Simulation summary

When Li₂TeF₆ in P-31c, #163 is calculated with SevenNet-0 (machine-learned potential), the heat of formation is -2.42 eV/atom. When Mg5Cd in Amm2 is calculated with DFT (PBEsol), the heat of formation is -0.04 eV/atom.